Simulation summary

Formula	Case	Functional	Remark	Result
hydroxylated α-cristobalite SiO2(101) with 4.9 single silanols per nm²	etch step (*O)2(*S)SiF + HF(g) + H2O(g) → (*O)(*S)SiF2 + *OH + H2O(g) (HF breaking the Si-O back bond, with H2O as the proton's relay; S in place of one of the site's O neighbours), surface area of 1.63 nm² per cell	ωB97M-V//r2SCAN+rVV10	r2SCAN+rVV10 missed its lab check on barriers	activation barrier (from the adsorbed state) 1.18 eV; transition-state energy (relative to the separated reactants) 0.05 eV; reverse barrier (from the adsorbed products) 0.34 eV
F-terminated Si(111) with one F per top-layer Si atom	etch step (*Si)3Si• + COF2(g) → (*Si)3SiF + COF(g) (the dangling bond taking F from COF2), surface area of 1.15 nm² per cell	HSE06-D3(BJ)//r2SCAN+rVV10 with a ωB97M-V cluster correction	r2SCAN+rVV10 missed its lab check on barriers; semilocal DFT tends to lower or remove radicals' barriers	activation barrier (from the adsorbed state) 1.56 eV; transition-state energy (relative to the separated reactants) 1.32 eV; reverse barrier (from the adsorbed products) 1.85 eV; overall barrier (largest rise from any state to a later one, desorption included) 1.56 eV